DFT results

Q³ α-cristobalite SiO$_{2}$(101) surface (4.9 SiOH nm⁻²), band of the antisymmetric Mo-Cl stretch of Cl bonded to Mo (one mode per cell) at the reacting site after the step O-H* + MoCl5 → O-MoCl4* + HCl, 1.6 nm² surface cell; GGA-PBEsol (remark: the product may have lower forms); ⟨d⟩ of the stretching bonds 2.236 Å
β-Si$_{3}$N$_{4}$(10$\bar{1}$0) covered with NH$_{2}$ (4.5 nm⁻²) and NH (4.5 nm⁻²), band of the symmetric N-H stretch of hydrogen-bonded NH2 bonded to Si (2 modes per cell) at the reacting site before the step N-H* + SiMe3(NMe2) → N-SiMe3* + HNMe2, 1.3 nm² surface cell; GGA-PBEsol; ⟨d⟩ of the stretching bonds 1.032 Å